Simulation summary

At the r2SCAN+rVV10 level, Pd<sub>12</sub>Cu<sub>6</sub>Sb in No. 148 shows a bulk modulus of 182 GPa.
According to r2SCAN+U, the (015) facet of BaHo<sub>2</sub>NiO<sub>5</sub> in No. 71 has a surface energy of 1.14 J/m².